DFT results

- InEt3 adsorbed on hydroxylated α-Al2O3(0001), with 15.3 bridging OH per nm², coverage 0.73 per nm², intact: r²SCAN+rVV10 shortest bond from adsorbate In to surface O 2.34 Å, largest In-C bond length change upon adsorption 0.038 Å
- In(acac)3 adsorbed on bare wurtzite ZnO(10-10), coverage 0.54 per nm², intact: r²SCAN+rVV10 (remark: partly dissociated, with a bond stretched by over 18%) shortest bond from adsorbate In to surface O 2.14 Å, shortest bond from adsorbate O to surface Zn 2.00 Å, largest In-O bond length change upon adsorption 1.854 Å, largest C-O bond length change upon adsorption 0.041 Å, largest Δd(C-C) on adsorption -0.023 Å